| Formula | Space group | Theory | Remark | ρ [g cm⁻³] |
|---|---|---|---|---|
| Ag2 Te3 | Immm | r2SCAN+rVV10 | - | 7.04 |
| Zn2Sn3O8 | C2/m | r²SCAN | elastically unstable | 6.35 |
| Ge4 Se3 Te1 | Pmn21 | r2SCAN+rVV10 | - | 5.62 |
| F6 Ru1 Sr1 | R-3m | r²SCAN | - | 4.75 |
| Mo1 Ni2 Pt9 | P4/mmm | r²SCAN | - | 18.6 |
| Co2 Ni1 Ta1 | R-3m | r²SCAN | - | 12.5 |
| CaZrSi6O15·2H2O | C2/m | r²SCAN | - | 2.56 |
| Ce1 H1 S1 | P63/mmc | r²SCAN | - | 5.51 |